Mg6S5Se [R3, No. 146]
functional: HSE06
calculated energy gap: 4.3 eV

Hf2TiV2Se10 [P-3m1], neutral Ti-on-Hf antisite, 45-atom cell
functional: HSE06+D3(BJ)
electronic density of states near the Fermi level (within about 0.4 eV): 0.227 states/eV per atom
spin polarization near EF: 77.04 %
total spin moment per cell: 6.003 μB
largest on-site spin moment: 1.405 μB

ZrMo3C2N2 (010) [C2/m, No. 12], 4.4 Å slab
functional: PBEsol
electronic density of states near the Fermi level (within about 0.2 eV): 0.573 states/eV per atom

LuVO4 (lutetium orthovanadate) [C2/c, No. 15], substitutional palladium impurity at the lutetium site (Pd_Lu), 1 out of 4
functional: WC
total spin moment per cell: 1 μB
largest on-site spin moment: 0.530 μB